Simulation summary

With r²SCAN, we obtain for Cd<sub>3</sub>SnS<sub>3</sub>Se (R3m) a lowest Γ-point phonon frequency excluding acoustic modes (imaginary reported as negative) of 47.96 cm⁻¹. With GGA-PBEsol, we obtain for Fe3Ge (Pm-3m) (-3% uniaxial strain along [111], other dimensions held) a lowest Γ-point phonon frequency excluding acoustic modes (imaginary reported as negative) of 182.1 cm⁻¹. Calculations on Cd<sub>2</sub>HgZnSe<sub>3</sub>S (Pmm2) (biaxially strained by -2.4% in the (001) plane) with Stillinger-Weber (force field) yield a lowest Γ-point phonon frequency excluding acoustic modes (imaginary reported as negative) of 62.38 cm⁻¹. With BLYP, we obtain for Mg<sub>2</sub>HgPb (Fm-3m) a lowest Γ-point phonon frequency excluding acoustic modes (imaginary reported as negative) of 43.62 cm⁻¹. Calculations on Hf<sub>2</sub>CSn MAX phase (P6<sub>3</sub>/mmc) (+6.75% shear deformation between [1-100] and [0001]) with PET-OMat-S (machine-learned potential) yield a lowest Γ-point phonon frequency excluding acoustic modes (imaginary reported as negative) of 43.04 cm⁻¹. Calculations on Ag<sub>8</sub>Al (I4/mmm) with EAM (force field) yield a lowest Γ-point phonon frequency excluding acoustic modes (imaginary reported as negative) of 89.45 cm⁻¹. Calculations on O (P4<sub>2</sub>/mnm) with SevenNet-0+D3(BJ) (machine-learned potential) (remark: doubtful: it relaxed to a cell whose proportions differ from the given one's by over 8%) yield a lowest Γ-point phonon frequency excluding acoustic modes (imaginary reported as negative) of -59.26 cm⁻¹. With GGA-PBEsol, we obtain for CaO (+4.5% shear deformation between [110] and [001]) a lowest Γ-point phonon frequency excluding acoustic modes (imaginary reported as negative) of 270.2 cm⁻¹. Calculations on CdHgZnTe<sub>3</sub> (Cm) with PET-OMat-S (machine-learned potential) yield a lowest Γ-point phonon frequency excluding acoustic modes (imaginary reported as negative) of 27.94 cm⁻¹, a directionally averaged lattice thermal conductivity κ<sub>L</sub> at 300 K of 1.676 W/(m K) and a mean phonon thermal conductivity κ<sub>ph</sub> at 300 K, excluding phonon-isotope scattering of 1.685 W/(m K). Calculations on Pr<sub>2</sub>Zr<sub>2</sub>O<sub>5</sub>S<sub>2</sub> (I4/mmm) with GGA-PBEsol yield a lowest Γ-point phonon frequency excluding acoustic modes (imaginary reported as negative) of 52.65 cm⁻¹. With r²SCAN, we obtain for Sc<sub>2</sub>S<sub>2</sub>Te (Immm) (+4.5% biaxial (100) strain at constant perpendicular cell length) a lowest Γ-point phonon frequency excluding acoustic modes (imaginary reported as negative) of 56.70 cm⁻¹, an average high-frequency dielectric constant of 8.165 and a zero-frequency electronic refractive index (directional average) of 2.857. Calculations on Ag<sub>2</sub>AuGaF<sub>6</sub> (C2/m) with PET-MAD-S 1.6 (machine-learned potential) yield a lowest Γ-point phonon frequency excluding acoustic modes (imaginary reported as negative) of 46.93 cm⁻¹. Calculations on Pb3HgS2Te2 (P3m1) (on the lattice of Cd3HgS2Te2) with r²SCAN yield a lowest Γ-point phonon frequency excluding acoustic modes (imaginary reported as negative) of -27.82 cm⁻¹. With SevenNet-0 (machine-learned potential), we obtain for ordered InP<sub>0.25</sub>Sb<sub>0.75</sub> (P3m1) a lowest Γ-point phonon frequency excluding acoustic modes (imaginary reported as negative) of 25.97 cm⁻¹. With PET-OMat-S (machine-learned potential), we obtain for EuMnSbF (Pmmn) (external pressure of 1.5 GPa) (remark: doubtful: it relaxed to a cell whose proportions differ from the given one's by over 8%) a lowest Γ-point phonon frequency excluding acoustic modes (imaginary reported as negative) of 61.79 cm⁻¹. Calculations on Li<sub>5</sub>Ni (P-62m) (fixed Li<sub>5</sub>Pd cell) with MACE-MPA-0 (machine-learned potential) yield a lowest Γ-point phonon frequency excluding acoustic modes (imaginary reported as negative) of 115.9 cm⁻¹. With MACE-MPA-0+D3(BJ) (machine-learned potential), we obtain for Cu<sub>2</sub>Bi<sub>2</sub>O<sub>2</sub>SSe (P4mm) a lowest Γ-point phonon frequency excluding acoustic modes (imaginary reported as negative) of 54.28 cm⁻¹. Calculations on Be<sub>2</sub>Hg<sub>2</sub>ZnS<sub>5</sub> (I-4m2) with GGA-PBEsol yield a lowest Γ-point phonon frequency excluding acoustic modes (imaginary reported as negative) of 24.46 cm⁻¹. Calculations on CoNiAgIr (Pmm2) with SevenNet-l3i5 (machine-learned potential) yield a lowest Γ-point phonon frequency excluding acoustic modes (imaginary reported as negative) of 62.81 cm⁻¹. Calculations on MoNi<sub>2</sub>P<sub>2</sub> (P-3m1) with MACE-MPA-0 (machine-learned potential) yield a lowest Γ-point phonon frequency excluding acoustic modes (imaginary reported as negative) of 118.5 cm⁻¹. Calculations on ordered Sn<sub>0.2</sub>Si<sub>0.8</sub>C (I-4m2) with r²SCAN yield a lowest Γ-point phonon frequency excluding acoustic modes (imaginary reported as negative) of 145.3 cm⁻¹, a directionally averaged lattice thermal conductivity κ<sub>L</sub> at 300 K of 157.6 W/(m K), a κ<sub>L</sub> (⊥ c, 300 K) of 195.8 W/(m K) and a mean phonon thermal conductivity κ<sub>ph</sub> at 300 K, excluding phonon-isotope scattering of 193.8 W/(m K). With GGA-PBEsol, we obtain for MgTaCu<sub>4</sub> (F-43m) a lowest Γ-point phonon frequency excluding acoustic modes (imaginary reported as negative) of 93.56 cm⁻¹, a total EPC strength λ of 0.386 and a mean free path l<sub>e</sub> of conduction electrons at 300 K of 4.177 nm. With optB88-vdW, we obtain for BFCl<sub>2</sub> (Cmcm) (external pressure of 6 GPa) a lowest Γ-point phonon frequency excluding acoustic modes (imaginary reported as negative) of 82.04 cm⁻¹. Calculations on CaMgPd<sub>2</sub>Ge<sub>2</sub> (P-3m1) with GAM yield a lowest Γ-point phonon frequency excluding acoustic modes (imaginary reported as negative) of 84.13 cm⁻¹. With GGA-PBEsol, we obtain for La<sub>2</sub>Rh<sub>4</sub>FeNiB<sub>2</sub> (I4/mmm) a lowest Γ-point phonon frequency excluding acoustic modes (imaginary reported as negative) of 56.41 cm⁻¹. With PET-OMAD-S (machine-learned potential), we obtain for CdO (R3m) a lowest Γ-point phonon frequency excluding acoustic modes (imaginary reported as negative) of 34.18 cm⁻¹. Calculations on ordered Sn<sub>0.1</sub>Si<sub>0.3</sub>Ge<sub>0.6</sub> (Cm) (+3.38% shear deformation between [010] and [100]) with r²SCAN yield a lowest Γ-point phonon frequency excluding acoustic modes (imaginary reported as negative) of 70.08 cm⁻¹. With GGA-PBEsol, we obtain for ScInSe<sub>2</sub> (R3m) a lowest Γ-point phonon frequency excluding acoustic modes (imaginary reported as negative) of 50.22 cm⁻¹. With HSE, we obtain for Zr<sub>4</sub>CuAg (P4/mmm) a lowest Γ-point phonon frequency excluding acoustic modes (imaginary reported as negative) of 74.85 cm⁻¹. With HSE12, we obtain for LaPtSi (I4<sub>1</sub>md) (biaxially strained by -1.5% in the (001) plane) a lowest Γ-point phonon frequency excluding acoustic modes (imaginary reported as negative) of 70.46 cm⁻¹. With HSE, we obtain for CrC (Fm-3m) (-1.6% biaxial strain in the (110) plane) a lowest Γ-point phonon frequency excluding acoustic modes (imaginary reported as negative) of 355.1 cm⁻¹. Calculations on β-WB (+2.4% [010] uniaxial strain) with optB88-vdW yield a lowest Γ-point phonon frequency excluding acoustic modes (imaginary reported as negative) of 133.8 cm⁻¹.